Simulation summary

Calculations on ScRuSb (space group P-62m) with r2SCAN yield a partial DOS of Sc 3d states at E_F per eV and Sc atom of 0.38, a partial DOS of Ru 4d states at E_F per eV and Ru atom of 0.50, a partial DOS of Sb 5s states at E_F per eV and Sb atom of 0.010 and a partial DOS of Sb 5p states at E_F per eV and Sb atom of 0.11.